Calculated properties

Formula  Symmetry  System  Method  Remark  Result
AgYSi  #62  (001) face, t_film = 11.9 Å  WC  -  work function 3.0 eV
purple plague (AuAl2)  Fm-3m  Ta substituting for Al, 1 in 32  DFT-HSE06  doubtful  density of states within about 0.4 eV of the Fermi level 0.293 states/eV per atom
Al4In4P6SbAs  #8  -  optPBE-vdW  doubtful: it includes the strain energy of another functional's geometry  formation energy -0.4 eV per atom
Rb4NaAgLi2Te4  I-42m  -  DFT-HSE06  doubtful  hole mass (harmonic mean over directions) 0.822 m_e
LaVO4  I41/a  (001) surface, 14.8 Å film  SCAN+rVV10  -  electron affinity 3.7 eV
CoPdNi2  P-6m2  Cu substituting for Pd, 1 in 9  DFT-PBEsol  -  density of states within about 0.4 eV of the Fermi level 1.209 states/eV per atom; spin polarisation near the Fermi level -65.19 %; largest spin moment on one atom 1.820 μB
Cd2KRbAs2  #164  (11-20) face, t_film = 4.5 Å  DFT-HSE06  -  calculated band gap 1.8 eV
Pt2TiMgSr  #119  (100) face, t_film = 8.5 Å  r²SCAN+SOC  doubtful: it includes the strain energy of another functional's geometry  surface energy 1.2 J/m²
Cr3WNb4N4  #99  neutral Cr vacancy (site 3 of 3), supercell of 48 atoms  r²SCAN-L  -  density of states within about 0.4 eV of the Fermi level 0.404 states/eV per atom
SnAu2SrSe3S  #1  -  DFT-PBEsol  doubtful  electron effective mass 0.40 electron masses
MgPt3O8  R-3m  sheet, 1 layer  MS0  -  work function 7.5 eV
Sc3URe8  P3m1  -  DFT (LDA)  doubtful: it includes the strain energy of another functional's geometry  formation energy -0.2 eV per atom
Si3CGe2  #8  neutral native Ge interstitial, vs. pure elements, 36 atoms/cell  DFT-r2SCAN  -  formation energy 3.2 eV
Ti5Re2Mo  Pmm2  -  DFT-HSE06  -  volume 16 Å³ per atom
InAu6Hf  #12  -  EV93  -  density of states within about 0.4 eV of the Fermi level 0.256 states/eV per atom
Nb2BaLi2O7  #139  neutral Nb antisite on the Li site, supercell of 24 atoms  DFT-PBEsol  doubtful: the moment doesn't fit the electron count, so bands are partly filled on this k-mesh  net spin moment of the cell 0.672 μB; largest spin moment on one atom 0.203 μB
GaCs6BAs4  #5  -  DFT-PBEsol  -  bulk modulus 13 GPa
Pt2SSe3  #8  nanosheet, 2-layer-thick film  BEEF-vdW  doubtful  electron affinity 5.2 eV
Y2AsSb  #194  (11-20) face, t_film = 4.2 Å  HSEsol  -  calculated smallest direct gap 1.445 eV
RhFeSrAs2  #119  -  DFT-PBEsol  without LO-TO splitting  highest zone-center phonon 289 cm⁻¹
SnSeTe  #62  -  DFT-r2SCAN  doubtful: it includes the strain energy of another functional's geometry  formation energy -0.2 eV per atom
GaMg  #187  (11-20) face, t_film = 7.9 Å  r²SCAN+SOC  -  work function 3.1 eV
Ag3Pt2Sc3  #189  (10-10) face, t_film = 18.8 Å  HSEsol  -  work function 3.7 eV
MgSc2Ir  P4/mmm  (110) surface, 4.4 Å film  DFT-PBEsol  -  density of states within about 0.2 eV of the Fermi level 0.980 states/eV per atom